{"formula": "NH8In8PI10", "sg": "Pm, monoclinic", "xc": "r2SCAN+rVV10", "rigidity modulus [GPa]": 7, "elastic modulus [GPa]": 18}
{"formula": "Pt5Ru", "sg": "P4/mmm, tetragonal", "xc": "r²SCAN", "rigidity modulus [GPa]": 89, "elastic modulus [GPa]": 242}
{"formula": "cubic FeBaO3", "sg": "Pm-3m, cubic", "xc": "r2SCAN+U", "rigidity modulus [GPa]": 95, "elastic modulus [GPa]": 235}
{"formula": "CdSb2I2", "sg": "R-3m, rhombohedral", "xc": "r2SCAN+D4", "rigidity modulus [GPa]": 10, "elastic modulus [GPa]": 25}
{"formula": "SnIr4Ti3HfSb3", "sg": "P-43m, cubic", "xc": "r²SCAN", "rigidity modulus [GPa]": 55, "elastic modulus [GPa]": 149}
{"formula": "Bi2BaCsO6", "sg": "Fm-3m, cubic", "xc": "r2SCAN+rVV10", "rigidity modulus [GPa]": 81, "elastic modulus [GPa]": 200}
{"formula": "HgBaK2Sb2", "sg": "Pmc2_1, orthorhombic", "xc": "r2SCAN+rVV10", "rigidity modulus [GPa]": 12, "elastic modulus [GPa]": 32}
{"formula": "NdAg2Zn2As3O12", "sg": "I4_1/acd, tetragonal", "xc": "r²SCAN", "rigidity modulus [GPa]": 42.4, "elastic modulus [GPa]": 114}